compound	case	method	remark	result
prereaction complex for MoCl5(g) + Si(CH3)(OSiH3)3(g) → Mo(CH3)Cl4(g) + SiCl(OSiH3)3(g)	doublet; second reactant: a molecular model of a methyl; surface modeled: a low-k organosilicate	ωB97X-D3(BJ)	-	scissile Mo–Cl bond distance 2.32 Å; MBO of the Mo–Cl bond that breaks in the reaction 1.03; scissile Si–C bond distance 1.84 Å; MBO of the Si–C bond that breaks in the reaction 1.27; Mo-C internuclear distance for the bond formed in going from reactants to products 4.38 Å; Mayer bond order of the Mo–C bond formed in the reaction 0.00
the gas-phase ligand exchange MoOCl3 + Al(CH3)3 → MoO(CH3)Cl2 + Al(CH3)2Cl	-	ωB97X-D3(BJ)	-	r(Mo–Cl) of the reacting bond in the first reactant 2.24 Å; Mayer bond order of the reacting Mo-Cl bond in the first reactant 1.09; q_Hirshfeld(Mo) in the first reactant 0.76 e; length of the aluminum–carbon bond that reacts in the second reactant 1.96 Å; Mayer's bond order for the reacting aluminum-carbon bond in the second-listed reactant 1.05; q_Hirshfeld(Al) in reactant 2 0.59 e
transition state of the gas-phase protolysis MoOCl4 + CH3CH(CH3)OH → MoO(CH3CH(CH3)O)Cl3 + HCl	S = 0 pathway	ωB97X-D3(BJ)	-	breaking molybdenum–chlorine bond distance 2.80 Å; Mayer bond order of the breaking Mo–Cl bond 0.49; breaking hydrogen–oxygen bond distance 1.25 Å; Mayer bond order of the breaking H–O bond 0.36; r_Mo–O (forming bond) 1.99 Å; Mayer bond order of the forming Mo-O bond 0.66
gaseous MoClBr3⁺	doublet, cation of: tribromochloromolybdenum	ωB97X-D3(BJ)	-	molybdenum–chlorine distance 2.157 Å; center-to-ligand Mo-Br separation 2.293 Å; smallest ∠(Br–Mo–Br) 107 degrees; maximum Br-Mo-Br angle 110 degrees; minimum Br-Mo-Cl angle 107 degrees; largest ∠Br–Mo–Cl 113 degrees
intermediate in the gas-phase formation of MoO(C2H5)Cl3 and Al(C2H5)2Cl from MoOCl4 and Al(C2H5)3 via ligand exchange	2S+1 = 1, bonds present: old and new, off-path structure	ωB97X-D3(BJ)	-	scissile Mo–Cl bond distance 2.48 Å; MBO of the Mo–Cl bond that breaks in the reaction 0.67; scissile Al–C bond distance 2.07 Å; MBO of the Al–C bond that breaks in the reaction 0.62; Mo-C internuclear distance for the bond formed in going from reactants to products 2.59 Å; Mayer bond order of the Mo–C bond formed in the reaction 0.45
transition state of the gas-phase reaction MoOCl4 + SiF(OH)(OSiH3)2 → MoO(OSiF(OSiH3)2)Cl3 + HCl	singlet path; second reactant: a molecular model of a silanol beside a fluoride; surface modeled: silica	ωB97X-D3(BJ)	-	breaking molybdenum–chlorine bond distance 2.74 Å; Mayer bond order of the breaking Mo–Cl bond 0.54; breaking hydrogen–oxygen bond distance 1.22 Å; Mayer bond order of the breaking H–O bond 0.37; r_Mo–O (forming bond) 2.03 Å; Mayer bond order of the forming Mo-O bond 0.57
intermediate in the gas-phase formation of MoCl4I and AlClI2 from MoCl5 and AlI3 via ligand exchange	doublet, with both the old and the new bonds	ωB97X-D3(BJ)	-	scissile Mo–Cl bond distance 2.56 Å; MBO of the Mo–Cl bond that breaks in the reaction 0.57; scissile Al–I bond distance 2.59 Å; MBO of the Al–I bond that breaks in the reaction 0.71; Mo-I internuclear distance for the bond formed in going from reactants to products 2.83 Å; Mayer bond order of the Mo–I bond formed in the reaction 0.72
gaseous MoCl(NMe2)4	-	PBE0-D3(BJ)	-	central-atom-to-ligand Mo-Cl distance 2.481 Å; shortest centre–ligand Mo–N bond length 1.935 Å; maximum Mo-N distance between the central atom and its ligands 1.966 Å; intrinsic atomic orbital charge on the central Mo 1.39 e; Bader charge of the central Mo atom 2.20 e
gas-phase formation of MoO2(SiCl3)Cl and SiCl4 from MoO2Cl2 and Si2Cl6 by silylation	-	ωB97X-D3(BJ)	-	r(Mo–Cl) of the reacting bond in the first reactant 2.24 Å; Mayer bond order of the reacting Mo-Cl bond in the first reactant 1.00; q_Hirshfeld(Mo) in the first reactant 0.89 e; length of the Si-Si bond of the second reactant that undergoes reaction 2.31 Å; Si–Si Mayer BO (reacting bond of reactant 2) 0.90; reaction-site Si charge in the second reactant from Hirshfeld population analysis 0.24 e
gas-phase reaction MoCl5 + Si(OH)(OSiH3)3 → Mo(OSi(OSiH3)3)Cl4 + HCl	second reactant: a molecular model of a lone silanol; surface modeled: silica	ωB97X-D3(BJ)	-	r(Mo–Cl) of the reacting bond in the first reactant 2.28 Å; Mayer bond order of the reacting Mo-Cl bond in the first reactant 1.13; q_Hirshfeld(Mo) in the first reactant 0.65 e; length of the hydrogen–oxygen bond that reacts in the second reactant 0.96 Å; Mayer's bond order for the reacting hydrogen-oxygen bond in the second-listed reactant 0.93
gas-phase formation of Mo(SiCl3)Cl3 and HCl from MoCl4 and SiHCl3 by silylation	-	ωB97X-D3(BJ)	-	r(Mo–Cl) of the reacting bond in the first reactant 2.22 Å; Mayer bond order of the reacting Mo-Cl bond in the first reactant 1.12; q_Hirshfeld(Mo) in the first reactant 0.61 e; length of the hydrogen–silicon bond that reacts in the second reactant 1.47 Å; Mayer's bond order for the reacting hydrogen-silicon bond in the second-listed reactant 0.94
gas-phase ligand exchange between MoCl4 and SiH2Cl2 to form MoHCl3 and SiHCl3	-	ωB97X-D3(BJ)	-	r(Mo–Cl) of the reacting bond in the first reactant 2.22 Å; Mayer bond order of the reacting Mo-Cl bond in the first reactant 1.12; q_Hirshfeld(Mo) in the first reactant 0.61 e; length of the silicon–hydrogen bond that reacts in the second reactant 1.47 Å; Mayer's bond order for the reacting silicon-hydrogen bond in the second-listed reactant 0.94; q_Hirshfeld(Si) in reactant 2 0.35 e
gas-phase reaction MoOCl4 + C6H5OH → MoO(OC6H5)Cl3 + HCl	second reactant: a molecular model of a phenolic hydroxyl; surface modeled: an oxidised carbon mask, or a resist	ωB97X-D3(BJ)	-	r(Mo–Cl) of the reacting bond in the first reactant 2.27 Å; Mayer bond order of the reacting Mo-Cl bond in the first reactant 1.09; q_Hirshfeld(Mo) in the first reactant 0.82 e; length of the hydrogen–oxygen bond that reacts in the second reactant 0.96 Å; Mayer's bond order for the reacting hydrogen-oxygen bond in the second-listed reactant 0.96
gas-phase ligand exchange between MoO2Br2 and SiH2Cl2 to form MoO2BrCl and SiH2BrCl	-	ωB97X-D3(BJ)	-	newly formed Mo–Cl bond distance in product 1 2.24 Å; first-product Mayer bond order for the newly created Mo–Cl bond 1.00; Mo Hirshfeld charge (first product) 0.86 e; d(Si–Br) of the new bond in the second product 2.20 Å; Mayer bond order (MBO) of the newly formed Si–Br bond in the second product 1.18; Hirshfeld partial charge q(Si) in the second product 0.33 e
reactant-complex minimum on the gas-phase potential energy surface for the protolysis MoCl4 + (CH3)2NNH2 → Mo(CH3N(CH3)NH)Cl3 + HCl	multiplicity = 3	ωB97X-D3(BJ)	-	scissile Mo–Cl bond distance 2.26 Å; MBO of the Mo–Cl bond that breaks in the reaction 1.03; scissile H–N bond distance 1.02 Å; MBO of the H–N bond that breaks in the reaction 0.97; Mo-N internuclear distance for the bond formed in going from reactants to products 2.31 Å; Mayer bond order of the Mo–N bond formed in the reaction 0.43
intermediate in the gas-phase formation of MoHCl3 and AlH2Cl from MoCl4 and AlH3 via ligand exchange	spin multiplicity 3, containing both old and new bonds	ωB97X-D3(BJ)	-	scissile Mo–Cl bond distance 2.56 Å; MBO of the Mo–Cl bond that breaks in the reaction 0.49; scissile Al–H bond distance 1.79 Å; MBO of the Al–H bond that breaks in the reaction 0.30; Mo-H internuclear distance for the bond formed in going from reactants to products 1.74 Å; Mayer bond order of the Mo–H bond formed in the reaction 0.66
gas-phase ligand exchange between MoOF4 and Al(CH3)2Cl to form MoOClF3 and Al(CH3)2F	-	ωB97X-D3(BJ)	-	newly formed Mo–Cl bond distance in product 1 2.26 Å; first-product Mayer bond order for the newly created Mo–Cl bond 1.08; Mo Hirshfeld charge (first product) 1.05 e; d(Al–F) of the new bond in the second product 1.67 Å; Mayer bond order (MBO) of the newly formed Al–F bond in the second product 1.06; Hirshfeld partial charge q(Al) in the second product 0.65 e
gaseous MoCl2Br3⁻	triplet, anion of: tribromodichloromolybdenum	ωB97X-D3(BJ)	-	center-to-ligand Mo-Cl separation 2.258 Å; smallest molybdenum–bromine internuclear separation (central atom to ligand) 2.406 Å; longest centre–ligand distance r_max(Mo–Br) 2.523 Å; smallest ∠(Br–Mo–Br) 90 degrees; maximum Br-Mo-Br angle 180 degrees; minimum Br-Mo-Cl angle 90 degrees
gaseous MoCl4	name: molybdenum tetrachloride	ωB97X-D3(BJ)	-	center-to-ligand Mo-Cl separation 2.222 Å; smallest ∠(Cl–Mo–Cl) 109 degrees; maximum Cl-Mo-Cl angle 110 degrees
gas-phase abstraction from MoCl5 by atomic hydrogen to form MoCl4 and HCl	-	ωB97X-D3(BJ)	-	r(Mo–Cl) of the reacting bond in the first reactant 2.28 Å; Mayer bond order of the reacting Mo-Cl bond in the first reactant 1.13; q_Hirshfeld(Mo) in the first reactant 0.65 e
gas-phase reaction MoOCl4 + SiH(OSiH3)3 → MoO(Si(OSiH3)3)Cl3 + HCl	second reactant: a molecular model of a hydride; surface modeled: silica	ωB97X-D3(BJ)	-	r(Mo–Cl) of the reacting bond in the first reactant 2.27 Å; Mayer bond order of the reacting Mo-Cl bond in the first reactant 1.09; q_Hirshfeld(Mo) in the first reactant 0.82 e; length of the hydrogen–silicon bond that reacts in the second reactant 1.47 Å; Mayer's bond order for the reacting hydrogen-silicon bond in the second-listed reactant 0.97
the transition state of the gas-phase protolysis MoCl4 + HN(CH3)2 → Mo(N(CH3)2)Cl3 + HCl	triplet path	ωB97X-D3(BJ)	-	breaking molybdenum–chlorine bond distance 2.77 Å; Mayer bond order of the breaking Mo–Cl bond 0.38; breaking hydrogen–nitrogen bond distance 1.77 Å; Mayer bond order of the breaking H–N bond 0.08; r_Mo–N (forming bond) 1.95 Å; Mayer bond order of the forming Mo-N bond 0.94
reactant complex (RC) for the abstraction MoCl4(g) + SiH3(g) → MoCl3(g) + SiH3Cl(g)	2S + 1 = 4	ωB97X-D3(BJ)	-	scissile Mo–Cl bond distance 2.25 Å; MBO of the Mo–Cl bond that breaks in the reaction 1.05; Si-Cl internuclear distance for the bond formed in going from reactants to products 3.05 Å; Mayer bond order of the Si–Cl bond formed in the reaction 0.08
reactant-complex minimum on the gas-phase potential energy surface for the protolysis MoCl5 + CH3CH(CH3)OH → Mo(CH3CH(CH3)O)Cl4 + HCl	doublet state	ωB97X-D3(BJ)	-	scissile Mo–Cl bond distance 2.30 Å; MBO of the Mo–Cl bond that breaks in the reaction 1.05; scissile H–O bond distance 0.97 Å; MBO of the H–O bond that breaks in the reaction 0.93; Mo-O internuclear distance for the bond formed in going from reactants to products 2.25 Å; Mayer bond order of the Mo–O bond formed in the reaction 0.32
transition state for the abstraction channel leading to MoCl3 + CH3Cl in the gas-phase reaction of MoCl4 with CH3	quartet path	ωB97X-D3(BJ)	-	breaking molybdenum–chlorine bond distance 2.32 Å; Mayer bond order of the breaking Mo–Cl bond 0.85; r_C–Cl (forming bond) 2.23 Å; Mayer bond order of the forming C-Cl bond 0.38
gas-phase reaction MoCl5 + cyclo[OSiH2OSiH2] → Mo(OSiH2OSiH2Cl)Cl4	second reactant: a molecular model of a siloxane ring of two Si; surface modeled: silica	ωB97X-D3(BJ)	-	Mo···Cl separation in the product after cleavage of this bond 5.41 Å; BO_Mayer(Mo–Cl) of the broken bond in the product 0.00; length of the new molybdenum–oxygen bond in the reaction product 1.77 Å; MBO(Mo–O) for the new bond in the product 1.14; length of the new silicon–chlorine bond in the reaction product 2.04 Å; MBO(Si–Cl) for the new bond in the product 1.16
gas-phase reaction MoOCl4 + Si(CH3)(OSiH3)3 → MoO(CH3)Cl3 + SiCl(OSiH3)3	second reactant: a molecular model of a methyl; surface modeled: a low-k organosilicate	ωB97X-D3(BJ)	-	r(Mo–Cl) of the reacting bond in the first reactant 2.27 Å; Mayer bond order of the reacting Mo-Cl bond in the first reactant 1.09; q_Hirshfeld(Mo) in the first reactant 0.82 e; length of the silicon–carbon bond that reacts in the second reactant 1.84 Å; Mayer's bond order for the reacting silicon-carbon bond in the second-listed reactant 1.22; reaction-site Si charge in the second reactant from Hirshfeld population analysis 0.57 e
gaseous MoCl4I⁺	singlet, cation of: tetrachloroiodomolybdenum	ωB97X-D3(BJ)	a ground state's spin is unsure	center-to-ligand Mo-Cl separation 2.214 Å; molybdenum–iodine distance 2.445 Å; smallest ∠(Cl–Mo–Cl) 86 degrees; maximum Cl-Mo-Cl angle 150 degrees; Cl-Mo-I bond angle 105 degrees
reactant complex for MoCl5 + SiF(OH)(OSiH3)2 → Mo(OSiF(OSiH3)2)Cl4 + HCl in the gas phase	doublet; second reactant: a molecular model of a silanol beside a fluoride; surface modeled: silica	ωB97X-D3(BJ)	-	scissile Mo–Cl bond distance 2.30 Å; MBO of the Mo–Cl bond that breaks in the reaction 1.10; scissile H–O bond distance 0.97 Å; MBO of the H–O bond that breaks in the reaction 0.90; Mo-O internuclear distance for the bond formed in going from reactants to products 2.23 Å; Mayer bond order of the Mo–O bond formed in the reaction 0.28
transition state for the gas-phase protolysis reaction MoCl4 + CH3OH → Mo(CH3O)Cl3 + HCl	on the triplet potential energy surface	ωB97X-D3(BJ)	-	breaking molybdenum–chlorine bond distance 2.60 Å; Mayer bond order of the breaking Mo–Cl bond 0.51; breaking hydrogen–oxygen bond distance 1.32 Å; Mayer bond order of the breaking H–O bond 0.29; r_Mo–O (forming bond) 1.93 Å; Mayer bond order of the forming Mo-O bond 0.74
gaseous MoCl(PMe3)2⁺	quintet, cation of: chlorobis(trimethylphosphine)molybdenum	ωB97X-D3(BJ)	-	molybdenum–chlorine distance 2.296 Å; smallest molybdenum–phosphorus internuclear separation (central atom to ligand) 2.442 Å; longest centre–ligand distance r_max(Mo–P) 2.522 Å; minimum Cl-Mo-P angle 103 degrees; largest ∠Cl–Mo–P 161 degrees; P-Mo-P bond angle 96 degrees
MoCl4 + SiH(CH3)3 → MoHCl3 + SiCl(CH3)3 ligand-exchange transition state in the gas phase	on the triplet potential energy surface	ωB97X-D3(BJ)	-	breaking molybdenum–chlorine bond distance 2.34 Å; Mayer bond order of the breaking Mo–Cl bond 0.73; breaking silicon–hydrogen bond distance 1.81 Å; Mayer bond order of the breaking Si–H bond 0.30; r_Mo–H (forming bond) 1.74 Å; Mayer bond order of the forming Mo-H bond 0.58